Calculated properties

crystal & system & functional & electronic density of states near the Fermi level (within about 0.4 eV) [states/eV per atom] \\
\hline
CsCl-type ruthenium aluminide & neutral Al-on-Ru antisite defect, 32-atom cell & GGA-PBE & 0.633 \\